Simulation summary

## (101)-oriented alpha-cristobalite SiO2 with 4.9 Q3 Si-OH surface sites per nm², band of the Si-O stretch of OH bonded to Hf and Si (mixed with the torsion of OH bonded to Si; 2 modes per cell) at the reacting site before the step Hf-O-H* + SiH(NMe2)3 → Hf-O-SiH(NMe2)2* + HNMe2 (earlier: HfCl4 binds at O-H and loses Cl as HCl, then H2O replaces the grafted group's Cl with OH, releasing HCl (three times)), 1.6 nm² supercell
r2SCAN+rVV10 results
remark: not checked against measurements
infrared intensity (per cell, field normal to the surface): 35 km/mol